DFT results

HSE06@PBE predicts that wurtzite CdS (space group P63mc) (+2% biaxial strain in the (10-10) plane, other dimensions held) has a computed minimum direct band gap of 1.967 eV. Experimentally, unstrained CdS (P63mc) has a band gap of 2.4 eV (295 K).
PBEsol+DMFT gives V2MoSe6 (space group P1) (Cm order) a largest paramagnetic-state d-shell local moment at long times of 0.331 μB, a largest instantaneous d-shell moment m_inst of 1.857 μB and a m*/m_band of 1.267.
r2SCAN predicts that Ag4Au5Sb (space group P3m1) (at 16 GPa) has a density of states within about 0.2 eV of the Fermi energy of 0.238 states/eV per atom.
r2SCAN predicts that MgMnNb6 (space group Pm-3) (on the lattice of Nb6MnAl) has a Voigt–Reuss–Hill shear modulus of 54.85 GPa, a VRH-averaged elastic modulus E of 149.7 GPa, an elastic constant C11 of 333.1 GPa, an elastic constant C12 of 109.7 GPa, an elastic constant C44 of 32.59 GPa and a Voigt-Reuss-Hill Poisson ratio ν_VRH of 0.364.
r2SCAN predicts that FeCuCl3Br (space group P1) (remark: doubtful) has a harmonic mean of the directional hole effective masses of 2.701 m_0.
r2SCANh gives BiLuC3N6 (space group R3) (-1% biaxial strain in the (0001) plane) a computed minimum direct band gap of 3.964 eV.
BEEF-vdW predicts that ZnRu3Nb8 (space group P4/mmm) has a density of states within about 0.4 eV of the Fermi energy of 0.887 states/eV per atom.
evGW@r2SCAN predicts that C10H2F4O2S (space group P-1) (at 2 GPa) has a computed minimum direct band gap of 6.169 eV.
r2SCAN gives ZnHgSSe (space group P63mc) an average volume per atom of 24.4 Å^3/atom.
PBEsol gives Fe2MnB2 (space group P4/mbm) a lowest zone-centre optic mode frequency (negative when imaginary) of 133.8 cm^-1.
GW (G0W0@r2SCAN) gives In2Ga3P4As (space group Cm) (at 2 GPa) a computed band-gap energy of 1.93 eV.
PBEsol gives Ti5Sb (space group Cmmm) a density of states within about 0.2 eV of the Fermi energy of 1.167 states/eV per atom.